Computed values

monoclinic zirconium dioxide, Ta-Ga pair (Ta$_{\mathrm{Zr}}$–Ga$_{\mathrm{Zr}}$), charge -1, spin 1/2, about C1 symmetry, nucleus: Ta with 7 O at 2.02 to 2.22 Å, part of the defect and with the most spin
functional: DFT-HSE06
remark: transition-metal guests' couplings missed their lab check; much of the isotropic part may be the PAW potential's error; the PAW potential made test molecules' isotropic parts too large; the orbital term is left out, and may be large; the isotropic part lacks core polarization; in a test radical the isotropic part was over 25% off the all-electron value
¹⁸¹Ta principal hyperfine constant of smallest magnitude: -263 MHz
¹⁸¹Ta hyperfine matrix eigenvalue with the middle absolute value: -461 MHz
largest-magnitude principal value of A(¹⁸¹Ta): -501 MHz